With r2SCAN+rVV10, we obtain for a (02-21) slab of NaOCN [R3m, #160] a surface energy γ of 0.40 J m-2. Calculations on the (111) surface of Ba2La2MgTi3O12 [P1] with r2SCAN yield a surface energy γ of 1.15 J m-2. With r2SCAN, we obtain for a (221) slab of L12 PdCu3 a surface energy γ of 1.71 J m-2. Calculations on a (211) slab of intermetallic Fe13Pt3 [Pm-3m, #221] with r2SCAN yield a surface energy γ of 2.44 J m-2. With r2SCAN, we obtain for a (0001) slab of intermetallic ScHf3Zr2 [P-62m, #189] a surface energy γ of 1.84 J m-2. With r2SCAN, we obtain for a (210) slab of Sr4SeS3 [Pm-3m, #221] a surface energy γ of 0.71 J m-2. Calculations on a (10-10) slab of intermetallic ThMn2Co3 [P6/mmm, #191] with r2SCAN yield a surface energy γ of 1.74 J m-2. With r2SCAN+rVV10, we obtain for the (100) surface of MgHfN2 [I41/amd] a surface energy γ of 1.62 J m-2. Calculations on a (101) slab of barium neodymium aluminum oxide Ba2NdAlO5 [P21, #4] with r2SCAN+rVV10 yield a surface energy γ of 1.17 J m-2. With r2SCAN, we obtain for a (201) slab of olivine Lu2ZnS4 a surface energy γ of 0.77 J m-2. With r2SCAN, we obtain for the (131) surface of Pr2O2(CO3) [Fmm2] a surface energy γ of 0.76 J m-2. Calculations on a (001) slab of niobium chromium carbide Nb2Cr2C3 [C2/m, #12] with r2SCAN yield a surface energy γ of 2.10 J m-2.